Calculated properties

DSH run on chalcopyrite copper aluminium diselenide, As incorporated on the Cu sublattice, 25% As finished: calculated largest energy gap near the Fermi level = 1.694 eV, calculated E_gap (HOMO-LUMO) = 1.694 eV; vs experiment: undoped CuAlSe2 (chalcopyrite, I-42d): band gap = 2.7 eV (298 K)
DFT-r2SCAN run on Zr5TiBSb2 in Amm2 finished: calculated density = 6.998 g/cc, average nearest-neighbor distance ⟨dNN⟩ = 2.714 angstrom, lattice parameter along the a axis = 3.753 angstrom, unit-cell parameter b = 12.88 angstrom, c lattice constant = 7.443 angstrom, average distance d_avg from Ti to the 2 nearest atoms = 2.431 angstrom